Si2N2O in Cmc21, #36 (+2% uniaxial strain along [100], other dimensions held) was studied in DFT (LDA), where its reciprocal of the direction-averaged inverse hole effective mass equals 1.845 m_e. Within DFT-r2SCAN, Cd6SeS2Te3 in P31m, #157 is found to have a reciprocal of the direction-averaged inverse hole effective mass of 0.251 m_e. Within DFT-PBE, yttrium scandium indium nitride (YSc2In3N6) in Cm, #8 (+1.2% biaxial strain in the (001) plane) (remark: doubtful) is found to have a reciprocal of the direction-averaged inverse hole effective mass of 0.905 m_e. RbLiTa2O6 in Fm-3m (at 10 GPa) was studied in AM05 (remark: doubtful), where its reciprocal of the direction-averaged inverse hole effective mass equals 1.438 m_e.